Simulation summary

At the rev-vdW-DF2 level, I ligand detachment on Al-terminated Al3Ta(110) (Al(N(CH3)2)I → Al(N(CH3)2) + I, all species adsorbed) shows a Al-I distance in the transition state (breaking bond) of 5.52 Å, a magnitude of the transition state's imaginary frequency (rigid slab) of 14 cm-1 and a zero-point correction to the forward barrier of -0.01 eV.
According to rev-vdW-DF2, the surface reaction [Al(CH3CH(CH2)CH3)I]_ad → [Al(CH3CH(CH2)CH3)]_ad + I_ad on γ-TiAl(110) terminated by Al has a Al-I distance in the transition state (breaking bond) of 3.24 Å, a magnitude of the transition state's imaginary frequency (rigid slab) of 21 cm-1, a net Bader charge on the adsorbate in the transition state of -0.69 e and a zero-point correction to the forward barrier of 0.00 eV.